DFT results

Compound & Symmetry & System & Functional & Result \\
\hline
LiSnBr3 & P2_1/m, monoclinic & (010) slab, film 4.3 angstroms in thickness & MS-PBEl & conduction band minimum below the vacuum level 2.70 eV \\
In5N2As2Sb & R3m, rhombohedral & (11-20) slab, film 8.0 angstroms in thickness & r2SCAN & E_surf 0.24 J/m^2 \\